Calculated properties

Within rev-vdW-DF2, an ordered monolayer of the carboxylic acid C5H10O2 (R-COOH → RCOO* + H*, R = butyl, H* on a surface anion) on adsorbate-free monoclinic ZrO2(001) surface (3.73 molecules per nm², 1 per cell) (remark: includes a rearrangement of the surface) is found to have a number of gauche bonds in the tails of 0 per cell, a mean number of bonds to the surface of 3 per molecule and a mean bond length from the molecule's O to the surface's Zr of 2.37 Å.